At the DD-r²SCAN level, Al on Hf's site next to Al on Hf's site in monoclinic HfO2 in P21/c (net spin 1 μB at charge -1 and 0 μB at charge -2, in a metastable form at charge -2) (remark: one charge is never the lowest (negative U); one vibration describes it poorly; such values missed their lab check) shows a SHR in charge state -1, from the geometry of charge state -2 of 28, an effective phonon energy at charge -1, -1/-2 configuration coordinate of 40 meV, a SHR in charge state -2, from the geometry of charge state -1 of 39, an effective phonon energy at charge -2, -1/-2 configuration coordinate of 50 meV and a 0 K emission peak width (FWHM) for capture of a CBM electron by the -1 charge state of 0.50 eV.